Simulation summary

PET-OMat-S (machine-learned potential) gives AgCu2AuSn2 (Cmcm) a bulk modulus of 82 GPa.